Compound	System	Theory	Remark	Energy change on desorption of the etch product [eV]
LiF(100)	reaction Li(NMe3)* + F* → Li vacancy + LiF(NMe3)(g) at a top Li atom (originally bonded to 5 F), 1.18 nm² cell	r2SCAN+rVV10	not checked against measurements	3.87
(111) facet of CdF2	reaction Cd(hfac)2* → Cd vacancy + Cd(hfac)2(g) at a top Cd atom (originally bonded to 7 F), 1.50 nm² surface cell	ωB97M-V//r2SCAN+rVV10	not checked against measurements	3.95
fluorinated rutile SnO2(110) surface with F coverage of 9.3 nm⁻²	reaction Sn(CH3)4* → Sn vacancy + Sn(CH3)4(g) at a top Sn atom (originally bonded to 5 O and 1 F), 1.29 nm² surface cell	ωB97M-V//r2SCAN+rVV10	not checked against measurements; a state may be metastable; sensitive to the slab's thickness; the last uptake includes an O atom's return to its site	0.83
(110) facet of CuI	reaction Cu(TMEDA)* + I* → Cu vacancy + CuI(TMEDA)(g) (TMEDA = tetramethylethylenediamine) at a top Cu atom (originally bonded to 3 I), 1.52 nm² surface cell	r2SCAN+rVV10	not checked against measurements; includes a rearrangement of the surface; the vacancy's form may be peculiar to r2SCAN+rVV10	2.76
m-HfO2(-111) chlorinated to 9.2 Cl per nm²	reaction HfH4* → Hf vacancy + HfH4(g) at a top Hf atom (originally bonded to 4 O and 3 Cl), 1.31 nm² surface cell	ωB97M-V//r2SCAN+rVV10	not checked against measurements; includes the strain of a crowded layer; may include a rearrangement of the surface	6.04
(0001) facet of LaF3	reaction La(hfac)2* + F* → La vacancy + LaF(hfac)2(g) at a top La atom (originally bonded to 9 F), 1.33 nm² surface cell	ωB97M-V//r2SCAN+rVV10	not checked against measurements; a state may be metastable	6.30
(10-10) facet of LaCl3	reaction La(py)* + 3 Cl* → La vacancy + LaCl3(py)(g) (py = pyridine) at a top La atom (originally bonded to 8 Cl), 1.96 nm² surface cell	rev-vdW-DF2//r2SCAN+rVV10	not checked against measurements	4.38
fluorinated α-Al2O3 (0001) surface with an F coverage of 15.3 nm⁻²	reaction Al(CF3COO)* + 2 F* → Al vacancy + AlF2(CF3COO)(g) at a top Al atom (originally bonded to 3 O and 3 F), 1.37 nm² surface cell	rev-vdW-DF2//r2SCAN+rVV10	not checked against measurements	2.98
a-AlF3	reaction Al(acac)* + 2 F* → Al vacancy + AlF2(acac)(g) at a top Al atom (originally bonded to 5 F), 1.39 nm² surface cell	r2SCAN+rVV10	not checked against measurements; one site of one small amorphous model	3.66
fluorinated wurtzite ZnO (10-10) surface with an F coverage of 11.9 nm⁻²	reaction Zn(NH2)* + F* → Zn vacancy + ZnF(NH2)(g) at a top Zn atom (originally bonded to 4 F and 1 O), 1.34 nm² surface cell	rev-vdW-DF2//r2SCAN+rVV10	not checked against measurements; the surface is metastable, as it has a lower form	2.75
(001) facet of SnF4	reaction Sn(CH3)2* + 2 F* → Sn vacancy + SnF2(CH3)2(g) at a top Sn atom (originally bonded to 6 F), 1.65 nm² surface cell	rev-vdW-DF2//r2SCAN+rVV10	not checked against measurements; a state may be metastable	2.27
a-AlOF	reaction Al(acac)2* + F* → Al vacancy + AlF(acac)2(g) at a top Al atom (originally bonded to 4 F and 2 O), rebuilt surface structure, A_cell = 1.39 nm²	HSE06-D3(BJ)//r2SCAN+rVV10	not checked against measurements; a state may be metastable; one site of one small amorphous model	4.76
fivefold site on the (01-12) surface of GaF3	reaction Ga(HCOO)3* → Ga vacancy + Ga(HCOO)3(g) at a top Ga atom (originally bonded to 5 F), 2.01 nm² surface cell	ωB97M-V//r2SCAN+rVV10	not checked against measurements; a state may be metastable	5.17
a-HfF4	reaction HfH3* + F* → Hf vacancy + HfH3F(g) at a top Hf atom (originally bonded to 6 F), 1.39 nm² surface cell	HSE06-D3(BJ)//r2SCAN+rVV10	not checked against measurements; includes a rearrangement of the surface; one site of one small amorphous model	3.75
(100) facet of HfF4	reaction HfH3* + F* → Hf vacancy + HfH3F(g) at a top Hf atom (originally bonded to 6 F), 1.52 nm² surface cell	rev-vdW-DF2//r2SCAN+rVV10	not checked against measurements	3.20
(10-14) facet of MgCl2	reaction Mg(PEt3)2* + 2 Cl* → Mg vacancy + MgCl2(PEt3)2(g) at a top Mg atom (originally bonded to 5 Cl), 1.56 nm² surface cell	ωB97M-V//r2SCAN+rVV10	not checked against measurements; a state may be metastable	2.59
(10-14) facet of NiCl2	reaction Ni(OCH3)2* → Ni vacancy + Ni(OCH3)2(g) at a top Ni atom (originally bonded to 5 Cl), 1.44 nm² surface cell	ωB97M-V//r2SCAN+rVV10	not checked against measurements	4.31
(110) facet of MgF2	reaction Mg(CO)2* + 2 F* → Mg vacancy + MgF2(CO)2(g) at a top Mg atom (originally bonded to 5 F), 1.58 nm² surface cell	RPBE//r2SCAN+rVV10	not checked against measurements; a state may be metastable	2.21
(10-14) facet of CoCl2	reaction CoBr* + Cl* → Co vacancy + CoClBr(g) at a top Co atom (originally bonded to 5 Cl), 1.49 nm² surface cell	HSE06-D3(BJ)//r2SCAN+rVV10	not checked against measurements	3.04
Mo(110) with an adatom	reaction Mo(CO)5* → Mo(CO)5(g) at the added Mo atom (originally bonded to 4 Mo), 1.75 nm² surface cell	r2SCAN+rVV10	not checked against measurements; a ligand lies nearer to the terrace than to the adatom; a state may be metastable	7.18
(10-14) facet of MnCl2	reaction Mn(NH3)2* + 2 Cl* → Mn vacancy + MnCl2(NH3)2(g) at a top Mn atom (originally bonded to 5 Cl), 1.58 nm² surface cell	r2SCAN+rVV10	not checked against measurements	2.62
fluorinated m-ZrO2(-111), F areal density 18.0 × 10¹⁴ cm⁻²	reaction Zr* + 4 F* → Zr vacancy + ZrF4(g) at a top Zr atom (originally bonded to already come out onto the surface, 6.4 Å from its site, and has 6 F), rebuilt surface structure, A_cell = 1.33 nm²	rev-vdW-DF2//r2SCAN+rVV10	not checked against measurements; the surface has many rebuilt forms, and lower ones may exist; the surface is metastable, as it has a lower form	2.01
(-111)-oriented β-ZrF4 surface	reaction Zr* + 4 F* → Zr vacancy + ZrF4(g) at a top Zr atom (originally bonded to 6 F), 1.80 nm² surface cell	HSE06-D3(BJ)//r2SCAN+rVV10	not checked against measurements	2.41
fluorinated bixbyite In2O3(111), with 3.4 F per nm²	reaction In(acac)2* + F* → In vacancy + InF(acac)2(g) at a top In atom (originally bonded to 3 O and 3 F), 1.78 nm² cell	rev-vdW-DF2//r2SCAN+rVV10	not checked against measurements; a state may be metastable	4.23
(110) facet of ZnF2	reaction ZnCl* + F* → Zn vacancy + ZnFCl(g) at a top Zn atom (originally bonded to 5 F), 1.65 nm² surface cell	HSE06-D3(BJ)//r2SCAN+rVV10	not checked against measurements	3.16
InF3(01-12)	reaction In(CH3)2* + F* → In vacancy + InF(CH3)2(g) at a top In atom (originally bonded to 6 F), 1.17 nm² cell	rev-vdW-DF2//r2SCAN+rVV10	not checked against measurements; a state may be metastable	2.53
surface-fluorinated β-Ga2O3(010), 11.6 F nm⁻²	reaction GaCl3* → Ga vacancy + GaCl3(g) at a top Ga atom (originally bonded to 3 F and 2 O), 1.37 nm² surface cell	rev-vdW-DF2//r2SCAN+rVV10	not checked against measurements; a state may be metastable; the surface is metastable, as it has a lower form	3.00
fivefold site on the (100) surface of ScF3	reaction ScI* + 2 F* → Sc vacancy + ScF2I(g) at a top Sc atom (originally bonded to 5 F), 1.62 nm² surface cell	RPBE//r2SCAN+rVV10	not checked against measurements; the vacancy's form may be peculiar to r2SCAN+rVV10	4.48
Ir(111) with an adatom	reaction Ir(HCOO)3* → Ir(HCOO)3(g) at the added Ir atom (originally bonded to 3 Ir), 1.59 nm² cell	r2SCAN+rVV10	not checked against measurements; a state may be metastable	4.72
bare MgO(100) surface	reaction Mg(CF3COO)2* + 2 H* (on O) → Mg vacancy holding 2 H + Mg(CF3COO)2(g) at a top Mg atom (originally bonded to 5 O), 1.41 nm² surface cell	HSE06-D3(BJ)//r2SCAN+rVV10	not checked against measurements; a state may be metastable	3.82
bare CaO(100)	reaction Ca(Me2amd)2* + 2 H* (on O) → Ca vacancy holding 2 H + Ca(Me2amd)2(g) (Me2amd = N,N'-dimethylacetamidinate) at a top Ca atom (originally bonded to 5 O), 1.37 nm² cell	HSE06-D3(BJ)//r2SCAN+rVV10	not checked against measurements; a state may be metastable	4.35